DFT results

hybrid DFT (HSE06) predicts that CdZnCa2P2 (space group P2/m, no. 10) has an average bond length from P to its 7 closest atoms of 2.799 angstrom.